{"formula": "Sr3Ag2", "sg": "R-3", "case": "interstitial H", "xc": "r2SCAN meta-GGA", "binding energy Eb of one inserted H atom [eV]": 0.75, "effective volume of one added hydrogen atom [Å3]": -7.4, "change in total magnetic moment of the cell on adding one H atom [Bohr magnetons]": 0.00}
{"formula": "Al11GaHMg17", "sg": "#1", "case": "spin-paired calculation", "xc": "r2SCAN meta-GGA", "formation energy [eV per atom]": 0.0}
{"formula": "Ag3CuGe4La12S28(11-22) slab", "sg": "#143", "xc": "r2SCAN meta-GGA", "surface energy σ [J/m²]": 0.7}
{"formula": "ZrV2C", "sg": "Cmmm", "xc": "r2SCAN+rVV10", "cell volume per atom [Å3/atom]": 14}
{"formula": "As3Ge2Mg2P", "sg": "#5", "xc": "r2SCAN meta-GGA", "remark": "no self-trapped carrier was found", "self-trapping energy for holes [eV]": 0.00}
{"formula": "Ag2CuTaTe4", "sg": "#111", "xc": "r2SCAN meta-GGA", "cell volume per atom [Å3/atom]": 31}
{"formula": "K6PtSb2", "sg": "#166", "xc": "r2SCAN+rVV10", "magnetization M [μB/atom]": 0.0}
{"formula": "Fe12Rh", "sg": "R-3", "case": "transition: Curie", "xc": "r2SCAN linear response", "TC^MFA (linear response) [K]": 2201, "Curie-Weiss temperature from linear response [K]": 2195, "spin-wave bandwidth (linear response) [meV]": 639, "spin-wave stiffness D from linear response [meV Å²]": 492}
{"formula": "InN4PZn2", "sg": "#31", "xc": "r2SCAN meta-GGA", "density [g/cm³]": 6.00, "formation energy with respect to competing phases [meV atom⁻¹]": -23, "cohesive energy [eV per atom]": 3.94}
{"formula": "Y2V2O7", "sg": "Fd-3m", "xc": "r2SCAN+U", "shear modulus [GPa]": 97, "elastic modulus [GPa]": 253}
{"formula": "Nb2O6SrTa2", "sg": "#123", "xc": "r2SCAN meta-GGA", "cell volume per atom [Å3/atom]": 13}
{"formula": "CuGe64", "sg": "#166", "case": "point defect O_i", "xc": "r2SCAN meta-GGA", "effective volume of one added oxygen atom [Å3]": 10.3, "change in total magnetic moment of the cell on adding one O atom [Bohr magnetons]": 0.00}